TiTa2C2 (C2/c)
functional: r²SCAN
imaginary part of the interband dielectric function at 0.5 eV: 52
imaginary part of the interband dielectric function at 0.75 eV: 28
imaginary part of the interband dielectric function at 1 eV: 22
imaginary part of the interband dielectric function at 1.25 eV: 22
imaginary part of the interband dielectric function at 1.5 eV: 22
imaginary part of the interband dielectric function at 2 eV: 20

Y4(Te4O10)(SO4)4 (P-1)
functional: r²SCAN
mean Bader basin volume V_Bader of Y: 12.6 Å³
mean Bader basin volume V_Bader of Te: 20.0 Å³
mean Bader basin volume V_Bader of S: 3.4 Å³
mean Bader basin volume V_Bader of O: 16.5 Å³